First-principles data

Ti2TaMoCu2 (space group No. 99), 1:1 superlattice
functional: rev-vdW-DF2
remark: doubtful: it includes the strain energy of another functional's geometry
E_f: -0.15 eV/atom